Calculated properties

Task: estimate the ωB97M-V/SMD//B3LYP-D4 result for the H₂SO₅-induced oxidation in water of the Ge–Si linkage in a Ge(SiH₃)₂(OH)–SiH₃ cluster representing SiGe (3 more explicit waters, c(etchant) = 1 mol/L, etchant preassembled, oxidation in one step) (remark: this method missed its lab check).
Answer: Gibbs energy of the reactant complex relative to the separated reactants (25 °C) 7.9 kJ/mol, Gibbs energy of the transition state relative to the separated reactants (Ge-O forms, Si-O forms, Ge-Si breaks, O-O breaks and 2 H transfers, 25 °C) 77.3 kJ/mol and Gibbs energy of the product complex relative to the separated reactants (25 °C) -439.1 kJ/mol

Task: estimate the r2SCAN result for Mg on Ru's site in amorphous Ru72B28 (mean over sites) (remark: this method missed its lab check; a learned potential made the glass; some hops differ from the host atom's; only 1 site gave a value; sites were chosen for an easy hop of the host's atom).
Answer: activation energy of the vacancy hop relative to Ru's own (barrier difference less binding) -1.57 eV